hexagonal NbCr3Li2O8 (P6_3mc)
functional: r2SCAN+U
magnetic moment: 0.00 μB per atom

cubic ScF3, start: r²SCAN
functional: G0W0 from r2SCAN
least direct gap by G0W0 from r2SCAN: 12.20 eV
excess of the least direct gap over the band gap by G0W0 from r2SCAN: 0.52 eV

rhombohedral Ti2PbBaO6 (R3m)
functional: r²SCAN
magnetic moment: 0.00 μB per atom

defect chalcopyrite CdAl2S4 (I-4)
functional: r2SCAN+rVV10
formation energy: -1.15 eV per atom

rhombohedral HfCaN2 (R-3m)
functional: HSE06
magnetic moment: 0.00 μB per atom

Te8Se (C2)
functional: r2SCAN+rVV10
density: 6.01 g/cm³
energy above competing phases: 4 meV/atom
cohesive energy: 2.50 eV/atom

orthorhombic PdNaCs7P (Cmcm)
functional: r²SCAN
volume: 86.3 Å³ per atom

rhombohedral Sn4NdSb4 (R-3m)
functional: PBEsol
volume: 29.5 Å³ per atom

Li3In2I5 (C2/m)
functional: r2SCAN+rVV10
density: 4.46 g/cm³
energy above competing phases: 31 meV/atom
cohesive energy: 2.74 eV/atom

GdCoIr2B2 (Cmmm)
functional: r2SCAN, from the elastic constants
longitudinal sound speed of a polycrystal: 5.60 km/s
shear sound speed of a polycrystal: 3.22 km/s
Debye temperature from the elastic constants: 458 K

LiCoCrO4 (Imma)
functional: r2SCAN+U
largest atomic moment: 2.35 μB
magnetisation: 0.00 T
lead of parallel spins over the best other order: -3 meV per magnetic atom

rhombohedral Al2MnNiO6 (R3)
functional: r2SCAN+U
formation energy: -2.47 eV per atom

petedunnite (CaZnSi2O6) (C2/c)
functional: DD-r2SCANH with spin-orbit coupling
theoretical band gap: 8.10 eV

RbFeO2 (Pna21)
functional: r²SCAN
density: 4.20 g/cm³
energy above competing phases: -121 meV/atom
cohesive energy: 4.56 eV/atom

tetragonal NiMg (P4/mmm)
functional: PBE
formation energy: -0.14 eV per atom

monoclinic SnAg2Na2Te4 (C2/m)
functional: r²SCAN
density: 5.30 g/cm³
energy above competing phases: 31 meV/atom
cohesive energy: 2.72 eV/atom

orthorhombic ZnLi2O2 (Fdd2)
functional: r²SCAN
electronic permittivity by r2SCAN: 3.31

tetragonal MnK2Cl5 (I4mm)
functional: r2SCAN+U
formation energy: -1.76 eV per atom

cubic OsMn2Si (F-43m)
functional: r²SCAN
largest atomic moment: 3.05 μB
magnetisation: 0.48 T
size of the spin polarisation at Fermi level: 100 %

monoclinic CdB2O4 (Pc)
functional: r²SCAN
magnetic moment: 0.00 μB per atom

tetragonal BOF (I4mm)
functional: r2SCAN0
formation energy: -2.77 eV per atom
lab value: B3O3F3 (phase not stated): formation enthalpy -2454 kJ/mol (298.15 K, solution calorimetry)

tetragonal AlBeMn4V2 (P4/nmm)
functional: r²SCAN
volume: 13.0 Å³ per atom

rhombohedral perovskite AlBiO3
functional: r2SCAN+rVV10
shear modulus: 79 GPa
Young's modulus: 200 GPa

tetragonal GaPtMn6 (P4/mmm)
functional: r²SCAN
largest atomic moment: 3.78 μB
magnetisation: 0.06 T
size of the spin polarisation at Fermi level: 5 %
lead of parallel spins over the best other order: -128 meV per magnetic atom

ilmenite AgSbO3 (R-3)
functional: an optimally tuned hybrid (PBE-based)
tuned share of exact exchange at short range: 42.5 %
spread of the Wannier function that it's tuned on: 0.73 Å²

rhombohedral Y2LuH4 (R-3m)
functional: r²SCAN
volume: 14.4 Å³ per atom

tetragonal AlCoSi (I4/mmm)
functional: r²SCAN
density: 4.62 g/cm³
energy above competing phases: 114 meV/atom
cohesive energy: 4.65 eV/atom
states at Fermi level: 0.42 per eV per atom

K2S2O7 (C2)
functional: PBE
density: 2.16 g/cm³
energy above competing phases: 11 meV/atom
cohesive energy: 4.35 eV/atom
lab value: K2S2O7 (C2/c): density 2.512 g/cm³ (298 K)

tetragonal Ni4CuO5 (I4/m)
functional: r²SCAN
theoretical least direct gap: 0.64 eV

Cs2CoO3 (Cmcm)
functional: HSE06
largest atomic moment: 2.96 μB
magnetisation: 0.00 T
lead of parallel spins over the best other order: -236 meV per magnetic atom

monoclinic Fe2Hg5Ca3O10 (Cm)
functional: r2SCAN+U
volume: 15.8 Å³ per atom

monoclinic Fe2CdSrO6 (P2_1)
functional: r²SCAN
density: 6.22 g/cm³
energy above competing phases: 44 meV/atom
cohesive energy: 4.71 eV/atom
states at Fermi level: 0.05 per eV per atom